Calculated properties

Crystal; System; Method; Remark; Ionisation energy (from the bulk band edge, mean of both faces) [eV]
freestanding HfO2 membrane with (-111) faces and 5 cation layers, derived from the monoclinic P21/c polymorph; 4 O adsorbed as peroxide per 44 Å² cell on each surface; one-shot HSE06 on r2SCAN+rVV10 orbitals and geometries; "this method missed its lab check; the k-mesh can miss a band edge"; 9.68